Task: estimate the RPBE//r²SCAN+rVV10 result for the reaction Zr* + 4 F* + CH3SH(g) → Zr vacancy + ZrF3(SCH3)(g) + HF(g) at a top Zr atom (originally bonded to 6 F; already out on the surface, 6.4 Å from its lattice site) on F-covered monoclinic ZrO2(-111), 18.0 F atoms/nm² (rebuilt surface geometry, in-plane cell area 1.33 nm²) (remark: r2SCAN+rVV10 missed its lab check on which materials etch; the surface has many rebuilt forms, and lower ones may exist; the surface is metastable, as it has a lower form).
Answer: overall energy of reaction per atom etched 1.92 eV

Q: What does RPBE//r²SCAN+rVV10 give for the reaction La* + 3 Cl* + HCOOH(g) → La vacancy + LaCl2(HCOO)(g) + HCl(g) at a top La atom (originally bonded to 8 Cl) on LaCl3(10-10) slab (cell area 1.96 nm²) (remark: r2SCAN+rVV10 missed its lab check on which materials etch)?
A: The overall energy of reaction per atom etched is 2.09 eV.

Task: estimate the RPBE//r²SCAN+rVV10 result for the reaction Zr* + 4 F* + 2 SiH4(g) → Zr vacancy + ZrH2F2(g) + 2 SiH3F(g) at a top Zr atom (originally bonded to 6 F) on (-111) crystal plane of beta-phase ZrF4, as a surface (cell area 1.80 nm²) (remark: r2SCAN+rVV10 missed its lab check on which materials etch).
Answer: overall energy of reaction per atom etched 2.92 eV

Task: estimate the rev-vdW-DF2//r²SCAN+rVV10 result for the etch reaction SrF2(s) + 2 CH3OH(g) → Sr(OCH3)2(g) + 2 HF(g) of SrF2(s) (Fm-3m) (remark: only r2SCAN+rVV10 has a lab check's verdict).
Answer: overall energy of reaction per atom etched 5.58 eV

Q: What does rev-vdW-DF2//r²SCAN+rVV10 give for the reaction Sn* + 4 F* + 4 HBr(g) → Sn vacancy + SnBr4(g) + 4 HF(g) at a top Sn atom (originally bonded to 6 F) on SnF4(001) slab (cell area 1.65 nm²) (remark: r2SCAN+rVV10 missed its lab check on which materials etch)?
A: The overall energy of reaction per atom etched is 1.10 eV.

Task: estimate the HSE06-D3(BJ)//r²SCAN+rVV10 result for the reaction Ga* + 3 F* + 2 Hacnac(g) → Ga vacancy + GaF(acnac)2(g) + 2 HF(g) (acnac = 4-iminopent-2-en-2-olate) at a top Ga atom (originally bonded to 5 F) on GaF3(01-12) at its fivefold site (2.01 nm² cell) (remark: r2SCAN+rVV10 missed its lab check on which materials etch).
Answer: overall energy of reaction per atom etched 3.05 eV

Q: What does RPBE//r²SCAN+rVV10 give for the etch reaction MgF2(s) + 2 NMe3(g) → MgF2(NMe3)2(g) of MgF2(s) (P42/mnm) (remark: only r2SCAN+rVV10 has a lab check's verdict)?
A: The overall energy of reaction per atom etched is 1.39 eV.

Task: estimate the r²SCAN+rVV10 result for the reaction Zr* + 4 F* + 4 iPrOH(g) → Zr(OiPr)4(g) + 4 HF(g) at the added Zr atom (originally bonded to 6 F) on β-ZrF4(100) with one added ZrF4 unit (1.54 nm² cell) (remark: this method missed its lab check on which materials etch).
Answer: overall energy of reaction per atom etched 3.87 eV